r2SCAN run on Hf0.5Zr0.5O2 (polar orthorhombic, Pca2_1) co-doped with Gd on 6.25% and Sc on 6.25% of cation sites, with charge-compensating vacancies on 3.12% of the O sublattice, stress-free, one quasi-random Hf14Zr14Gd2Sc2O62 cell, lowest unconstrained path found for polarization reversal in 32 formula units (remark: not checked against measurements; the polar phase is strongly distorted) finished: switching barrier = 33.4 meV per formula unit
LDA run on polar orthorhombic (Pca21) Hf0.5Zr0.5O2 with Ge on 6.25% of the cation sites, (001) film at -3% biaxial strain, one quasi-random Hf15Zr15Ge2O64 cell, lowest unconstrained path found for polarization reversal in 32 formula units (remark: not checked against measurements) finished: switching barrier = 14.2 meV per formula unit
r2SCAN run on wurtzite GaN doped with 16.7% Lu on the cation sites, (0001) film at -2% biaxial strain, one quasi-random Ga40Lu8N48 cell, uniform polarization reversal through the layered hexagonal structure (remark: not checked against measurements) finished: switching barrier = 528.4 meV per formula unit, energy of the reversed state relative to the start, with the dopants left in place = 2.2 meV per formula unit, spontaneous polarization (half the charge switched along c) = 131.5 μC/cm²
PBEsol run on Y,Ta-codoped polar orthorhombic HfO2 (Pca2₁) with 3.12% Y and 3.12% Ta on the cation sites, stress-free, one quasi-random Hf30YTaO64 cell, lowest unconstrained path found for polarization reversal in 32 formula units (remark: not checked against measurements) finished: switching barrier = 57.4 meV per formula unit
r2SCAN+rVV10 run on HfO2, polar orthorhombic phase (Pca21), (111) film at +2% biaxial strain, uniform polarization reversal with oxygen crossing the cation planes, through Pbcm (remark: not checked against measurements) finished: switching barrier = 184.5 meV per formula unit, spontaneous polarization (half the charge switched along c) = 71.4 μC/cm², spontaneous polarization (normal to the film) = 40.7 μC/cm²
PBEsol run on polar orthorhombic (Pca21) ZrO2, (001) film at -1% biaxial strain, lowest unconstrained path found for polarization reversal in 32 formula units (remark: not checked against measurements) finished: switching barrier = 28.5 meV per formula unit
r2SCAN+rVV10 run on wurtzite GaN with Dy on 25% of the cation sites, stress-free, one quasi-random Ga36Dy12N48 cell, lowest unconstrained path found for polarization reversal in 48 formula units (remark: not checked against measurements) finished: switching barrier = 92.3 meV per formula unit
r2SCAN run on polar orthorhombic (Pca21) Hf0.5Zr0.5O2 with Ca on 3.12% of the cation sites and compensating vacancies on 1.56% of the O sites, (111) film at +1% biaxial strain, one quasi-random Zr16Hf15CaO63 cell, uniform polarization reversal through the tetragonal structure (remark: not checked against measurements) finished: switching barrier = 41.0 meV per formula unit, energy of the reversed state relative to the start, with the dopants left in place = 12.8 meV per formula unit, spontaneous polarization (half the charge switched along c) = 44.9 μC/cm²
HSE06 on r2SCAN+rVV10 geometries run on polar o-ZrO2 co-doped with cation-site Al (3.12%) and anion-site F (1.56%), stress-free, one quasi-random Zr31AlO63F cell, lowest unconstrained path found for polarization reversal in 32 formula units (remark: not checked against measurements) finished: switching barrier = 31.1 meV per formula unit
LDA run on polar orthorhombic (Pca21) HfO2 with Ca on 6.25% of the cation sites and compensating vacancies on 3.12% of the O sites, stress-free, one quasi-random Hf30Ca2O62 cell, uniform polarization reversal through the tetragonal structure (remark: not checked against measurements; the tetragonal structure is distorted) finished: switching barrier = 54.0 meV per formula unit, energy of the reversed state relative to the start, with the dopants left in place = 38.3 meV per formula unit, spontaneous polarization (half the charge switched along c) = 47.1 μC/cm²
r2SCAN run on polar o-HfO2 co-doped with cation-site Al (12.5%) and anion-site F (6.25%), stress-free, one quasi-random Hf28Al4O60F4 cell, uniform polarization reversal through the tetragonal structure (remark: not checked against measurements; a more distorted form of the stress-free polar phase is lower; the tetragonal structure is distorted) finished: switching barrier = 42.4 meV per formula unit, energy of the reversed state relative to the start, with the dopants left in place = 32.8 meV per formula unit, spontaneous polarization (half the charge switched along c) = 35.5 μC/cm²
LDA run on Zn/Mo co-substituted wurtzite AlN with cation-site fractions of 12.5% Zn and 4.17% Mo, stress-free, one quasi-random Al40Zn6Mo2N48 cell, uniform polarization reversal through the layered hexagonal structure (remark: not checked against measurements; a structure has almost no gap, so the k-mesh may be too coarse) finished: switching barrier = 155.3 meV per formula unit, energy of the reversed state relative to the start, with the dopants left in place = 4.6 meV per formula unit
r2SCAN run on Ca-doped polar orthorhombic (Pca2_1) ZrO2 with Ca on 3.12% of cation sites, compensating vacancies on 1.56% and uncompensated vacancies on 1.56% of the O sites, stress-free, one quasi-random Zr31CaO62 cell, lowest unconstrained path found for polarization reversal in 32 formula units (remark: not checked against measurements; a path that begins at a vacancy wasn't tried) finished: switching barrier = 30.6 meV per formula unit
HSE06 on r2SCAN+rVV10 geometries run on polar orthorhombic (Pca21) HfO2 with Ca on 3.12% of the cation sites and compensating vacancies on 1.56% of the O sites, (111) film at +3% biaxial strain, one quasi-random Hf31CaO63 cell, uniform polarization reversal with the polar and spacer layers swapping roles (remark: not checked against measurements; may be too low, as this method's own top may lie elsewhere; another path to the same state is lower) finished: switching barrier = 19.7 meV per formula unit
r2SCAN run on HfO2 (polar orthorhombic, Pca2_1) co-doped with La on 3.12% and Al on 3.12% of cation sites, with charge-compensating vacancies on 1.56% of the O sublattice, stress-free, one quasi-random Hf30LaAlO63 cell, uniform polarization reversal with the polar and spacer layers swapping roles (remark: not checked against measurements; another path to the same state is lower) finished: switching barrier = 55.8 meV per formula unit
r2SCAN+rVV10 run on wurtzite GaN doped with 16.7% Y on the cation sites, (0001) film at -2% biaxial strain, one quasi-random Ga40Y8N48 cell, uniform polarization reversal through the layered hexagonal structure (remark: not checked against measurements) finished: switching barrier = 528.7 meV per formula unit, energy of the reversed state relative to the start, with the dopants left in place = 4.6 meV per formula unit
PBEsol run on wurtzite GaN doped with 16.7% Sc on the cation sites, (0001) film at +2% biaxial strain, one quasi-random Ga40Sc8N48 cell, uniform polarization reversal through the layered hexagonal structure (remark: not checked against measurements) finished: switching barrier = 325.6 meV per formula unit, energy of the reversed state relative to the start, with the dopants left in place = 0.1 meV per formula unit
HSE06 on r2SCAN+rVV10 geometries run on wurtzite AlN with Lu on 8.33% of the cation sites, (0001) film at -1% biaxial strain, one quasi-random Al44Lu4N48 cell, lowest unconstrained path found for polarization reversal in 48 formula units (remark: not checked against measurements) finished: switching barrier = 76.0 meV per formula unit
PBEsol run on Hf0.5Zr0.5O2 (polar orthorhombic, Pca2_1) co-doped with La on 6.25% and Ge on 3.12% of cation sites, with charge-compensating vacancies on 1.56% of the O sublattice, stress-free, one quasi-random Zr15Hf14La2GeO63 cell, lowest unconstrained path found for polarization reversal in 32 formula units (remark: not checked against measurements) finished: switching barrier = 23.0 meV per formula unit
r2SCAN run on wurtzite AlN doped with 8.33% B on the cation sites, (0001) film at +3% biaxial strain, one quasi-random Al44B4N48 cell, lowest unconstrained path found for polarization reversal in 48 formula units (remark: not checked against measurements) finished: switching barrier = 72.5 meV per formula unit
r2SCAN run on wurtzite Al0.75Sc0.25N with La on 16.7% of the cation sites, stress-free, one quasi-random Al28Sc12La8N48 cell, lowest unconstrained path found for polarization reversal in 48 formula units (remark: not checked against measurements; the path passes a structure below both polar states) finished: switching barrier = 18.3 meV per formula unit
r2SCAN run on Mg/Zr co-substituted wurtzite GaN with cation-site fractions of 16.7% Mg and 16.7% Zr, stress-free, one quasi-random Ga32Mg8Zr8N48 cell, lowest unconstrained path found for polarization reversal in 48 formula units (remark: not checked against measurements) finished: switching barrier = 85.3 meV per formula unit
LDA run on Al,Nb-codoped polar orthorhombic HfO2 (Pca2₁) with 6.25% Al and 6.25% Nb on the cation sites, stress-free, one quasi-random Hf28Al2Nb2O64 cell, uniform polarization reversal through the tetragonal structure (remark: not checked against measurements; the tetragonal structure is distorted) finished: switching barrier = 55.7 meV per formula unit, energy of the reversed state relative to the start, with the dopants left in place = 3.3 meV per formula unit, spontaneous polarization (half the charge switched along c) = 53.3 μC/cm²
LDA run on polar orthorhombic (Pca21) Hf0.5Zr0.5O2 with Sc on 6.25% of the cation sites and compensating vacancies on 1.56% of the O sites, (111) film at -2% biaxial strain, one quasi-random Hf15Zr15Sc2O63 cell, lowest unconstrained path found for polarization reversal in 32 formula units (remark: not checked against measurements) finished: switching barrier = 24.9 meV per formula unit
PBEsol run on HfO2 (polar orthorhombic, Pca2_1) co-doped with Al on 6.25% and Ti on 3.12% of cation sites, with charge-compensating vacancies on 1.56% of the O sublattice, stress-free, one quasi-random Hf29Al2TiO63 cell, uniform polarization reversal with oxygen crossing the cation planes, through Pbcm (remark: not checked against measurements) finished: switching barrier = 149.5 meV per formula unit, energy of the reversed state relative to the start, with the dopants left in place = 10.9 meV per formula unit, spontaneous polarization (half the charge switched along c) = 73.2 μC/cm²
r2SCAN+rVV10 run on Al,Ta-codoped polar orthorhombic ZrO2 (Pca2₁) with 3.12% Al and 3.12% Ta on the cation sites, stress-free, one quasi-random Zr30AlTaO64 cell, uniform polarization reversal through the tetragonal structure (remark: not checked against measurements) finished: switching barrier = 30.7 meV per formula unit, energy of the reversed state relative to the start, with the dopants left in place = 0.0 meV per formula unit, spontaneous polarization (half the charge switched along c) = 50.9 μC/cm²
r2SCAN run on polar orthorhombic (Pca21) Hf0.5Zr0.5O2 with Mg on 3.12% of the cation sites and compensating vacancies on 1.56% of the O sites, (001) film at 0% biaxial strain, one quasi-random Zr16Hf15MgO63 cell, uniform polarization reversal through the tetragonal structure (remark: not checked against measurements) finished: switching barrier = 50.3 meV per formula unit, energy of the reversed state relative to the start, with the dopants left in place = 10.5 meV per formula unit, spontaneous polarization (half the charge switched along c) = 48.0 μC/cm²
HSE06 on r2SCAN+rVV10 geometries run on polar orthorhombic (Pca21) ZrO2 with Ca on 3.12% of the cation sites and compensating vacancies on 1.56% of the O sites, (001) film at -2% biaxial strain, one quasi-random Zr31CaO63 cell, uniform polarization reversal with oxygen crossing the cation planes, through Pbcm (remark: not checked against measurements) finished: switching barrier = 146.7 meV per formula unit
r2SCAN+rVV10 run on polar orthorhombic (Pca21) ZrO2 with In on 3.12% of the cation sites and Ta on 3.12% of the cation sites, stress-free, one quasi-random Zr30InTaO64 cell, uniform polarization reversal through the tetragonal structure (remark: not checked against measurements) finished: switching barrier = 41.9 meV per formula unit, energy of the reversed state relative to the start, with the dopants left in place = -0.8 meV per formula unit, spontaneous polarization (half the charge switched along c) = 53.5 μC/cm²
PBEsol run on polar orthorhombic (Pca21) HfO2 with Gd on 6.25% of the cation sites, Ce on 3.12% of the cation sites and compensating vacancies on 1.56% of the O sites, stress-free, one quasi-random Hf29Gd2CeO63 cell, uniform polarization reversal with oxygen crossing the cation planes, through Pbcm (remark: not checked against measurements) finished: switching barrier = 158.1 meV per formula unit, energy of the reversed state relative to the start, with the dopants left in place = 16.7 meV per formula unit, spontaneous polarization (half the charge switched along c) = 68.5 μC/cm²
PBEsol run on polar orthorhombic (Pca21) Hf0.5Zr0.5O2 with Y on 6.25% of the cation sites and compensating vacancies on 1.56% of the O sites, (111) film at -1% biaxial strain, one quasi-random Hf15Zr15Y2O63 cell, lowest unconstrained path found for polarization reversal in 32 formula units (remark: not checked against measurements; its saddle is one of uniform reversal) finished: switching barrier = 40.2 meV per formula unit
r2SCAN+rVV10 run on wurtzite GaN doped with 33.3% Y on the cation sites, (0001) film at +1% biaxial strain, one quasi-random Ga32Y16N48 cell, lowest unconstrained path found for polarization reversal in 48 formula units (remark: not checked against measurements) finished: switching barrier = 51.7 meV per formula unit